GaAl6P7 (space group R3), neutral Al vacancy (site 2 of 2), 28-atom cell, from the pure elements | GGA-PBEsol (remark: doubtful) | formation energy: 5.20 eV
monoclinic In₅GaPSb₅ (space group Cm, no. 8), neutral missing In atom (v_In) (site 1 of 5), 36-atom cell, from the pure elements | HSE (remark: doubtful: it includes the strain energy of another functional's geometry) | formation energy: 3.10 eV
silicon arsenide, neutral missing Si atom (v_Si) (site 3 of 3) in a sheet, 36-atom cell, As-rich | r²SCAN | formation energy: 2.07 eV
triclinic ordered GeS₀.₃₇₅Se₀.₆₂₅ (space group P1, no. 1), neutral Ge self-interstitial (Geᵢ), 32-atom cell, from the pure elements | rVV10 | formation energy: 2.10 eV
AlB7P6As2 (space group P3m1), neutral B-on-P antisite (site 1 of 6), 48-atom cell, from the pure elements | GGA-PBEsol | formation energy: 2.32 eV
tetragonal Ti₄NbAl₁₁ (space group P4mm, no. 99), neutral missing Al atom (v_Al) (site 4 of 7), 64-atom cell, from the pure elements | PET-MAD-S 1.6 (machine-learned potential) | formation energy: 2.13 eV
rhombohedral BaPtAl₂ (space group R3m, no. 160), neutral missing Al atom (v_Al) (site 2 of 2), 32-atom cell, from the pure elements | SevenNet-l3i5 (machine-learned potential) | formation energy: 0.75 eV
LaPdIn (space group P31m), neutral La vacancy, 27-atom cell, from the pure elements | r²SCAN | formation energy: 3.26 eV